Simulation summary

r2SCAN meta-GGA run on intermetallic MnRu2Bi (Immm) finished: cell parameter a = 4.478 angstrom, unit cell dimension b = 4.478 angstrom, unit-cell edge length c = 6.333 angstrom, mass density = 12.19 g/cc, mean nearest-neighbour distance = 2.742 angstrom, mean interatomic distance between ruthenium and its 8 nearest neighbouring atoms = 2.742 angstrom
HSE06 hybrid DFT run on Cd5 Mg2 S1 Te6 (R3m), (0001)-plane biaxial strain: -1.2% finished: cell parameter a = 4.500 angstrom, unit-cell edge length c = 78.60 angstrom, mass density = 5.090 g/cc, mean nearest-neighbour distance = 2.736 angstrom, shortest S–neighbor distance in the first coordination shell = 2.438 angstrom, maximum distance from S to its first-shell neighbors = 2.681 angstrom